According to LDA on r2SCAN+rVV10 geometries, a free-standing (001) film of 6 cation layers cut from monoclinic (P21/c) Hf0.5Zr0.5O2 (Hf and Zr in alternate planes, 2×1 cell, bare, doped with 1 Sr for Hf and 1 O vacancy per 53 Å² cell, dopants in the second cation layer at the face with the lower vacuum level before doping) (remark: not checked against measurements; includes a lasting rearrangement of the host) has a ΔE_sol (host + rock-salt SrO → doped host + monoclinic HfO2) of 0.216 eV per Sr and a vacuum-level step of the doped film minus that of the undoped film (each as the originally higher-level face minus the other) of 0.43 eV.